With r2SCAN + SOC, we obtain for valence-band holes in sodium lanthanum double sulfate [P-1] (remark: The holes are so heavy that they may hop rather than move in bands, which the calculation assumes) a thermoelectric power at room temperature and a carrier density of 1e+18 cm⁻³ of 729 μV K⁻¹, a thermoelectric power at room temperature and a carrier density of 1e+19 cm⁻³ of 530 μV K⁻¹, a thermoelectric power at room temperature and a carrier density of 1e+20 cm⁻³ of 332 μV K⁻¹ and a thermoelectric power at room temperature and a carrier density of 1e+21 cm⁻³ of 133 μV K⁻¹.